Computed values

(10-10) LuPtSn surface (space group P-62m), 12.8-Å-thick slab by vdW-DF2 => density of states within about 0.2 eV of the Fermi level 0.567 states/eV per atom
(110) Zr2NbAu surface (space group P4/mmm), 9.7-Å-thick slab by HSE03 => density of states within about 0.2 eV of the Fermi level 0.980 states/eV per atom
(10-10) Ca2VIr3 surface (space group P63/mmc), 14.2-Å-thick slab by r2SCAN meta-GGA => density of states within about 0.2 eV of the Fermi level 0.666 states/eV per atom
(110) Mn4Fe2PtNi3 surface (space group P4mm), 8.1-Å-thick slab by DFT (PBEsol) (remark: doubtful: the cells may be in different spin or electronic states, so their differences needn't come from the stated change) => density of states within about 0.2 eV of the Fermi level 1.004 states/eV per atom, spin polarisation near the Fermi level 16.35 %
(001) MgY2Se3 surface (space group I4/mmm), 8.6-Å-thick slab by r²SCAN+SOC => density of states within about 0.2 eV of the Fermi level 0.546 states/eV per atom
(010) Pd3CuGa2 surface (space group Ibam), 6.6-Å-thick slab by HSE12s => density of states within about 0.2 eV of the Fermi level 0.230 states/eV per atom
(010) PtNi3Si4 surface (space group P21/m), 5.1-Å-thick slab by HSE06 hybrid DFT => density of states within about 0.2 eV of the Fermi level 0.315 states/eV per atom
(110) full-Heusler HfNi2Sn surface (space group Fm-3m), 6.6-Å-thick slab by r²SCAN+rVV10 => density of states within about 0.2 eV of the Fermi level 0.722 states/eV per atom
V3P (space group I-4), (110) surface, 13.1 Å film by HSE12s => density of states within about 0.2 eV of the Fermi level 0.477 states/eV per atom
(100) LaAg3Al surface (space group I4mm), 4.3-Å-thick slab by DFT-LDA (remark: doubtful) => density of states within about 0.2 eV of the Fermi level 0.831 states/eV per atom
(100) RhAl8 surface (space group I4/mmm), 12.6-Å-thick slab by r²SCAN+SOC => density of states within about 0.2 eV of the Fermi level 0.426 states/eV per atom
LaPdSi (space group P63/mmc) by MS-PBEl => density of states within about 0.2 eV of the Fermi level 0.807 states/eV per atom